First-principles data

CsSbI6 (space group R-3m) | PBEsol+D3(BJ) | enthalpy of formation: -0.9 eV atom⁻¹
SrZn2 (space group I41/amd) | vdW-DF-C09 | enthalpy of formation: -0.2 eV atom⁻¹
AlSnGe2C3N (space group Pm) | PET-OMat-S (machine-learned potential) | enthalpy of formation: 0.2 eV atom⁻¹
BaCdOTe (space group P6_3mc) | r2SCAN | enthalpy of formation: -1.8 eV atom⁻¹
Zr4CN3 (space group Pm-3m) | r2SCAN | enthalpy of formation: -1.8 eV atom⁻¹
Pt4AsP6N (space group P1) | WC (remark: doubtful: it includes the strain energy of another functional's geometry) | enthalpy of formation: -0.5 eV atom⁻¹
MgWRu2 (space group P4/mmm) | PBEsol+SOC (remark: doubtful: it includes the strain energy of another functional's geometry) | enthalpy of formation: -0.1 eV atom⁻¹
Ga2Al2B3P7 (space group I-4m2) | PBEsol | enthalpy of formation: -0.2 eV atom⁻¹
HfZn2Si (space group P4/mmm) | r2SCAN | enthalpy of formation: -0.3 eV atom⁻¹
Ti4CdAg (space group P4/mmm) | BEEF-vdW | enthalpy of formation: 0.0 eV atom⁻¹
Nb6RhPt (space group Pm-3) | PET-OMAD-S (machine-learned potential) | enthalpy of formation: -0.4 eV atom⁻¹
Ga8P7As (space group R3m) | LDA (remark: doubtful: it includes the strain energy of another functional's geometry) | enthalpy of formation: -0.4 eV atom⁻¹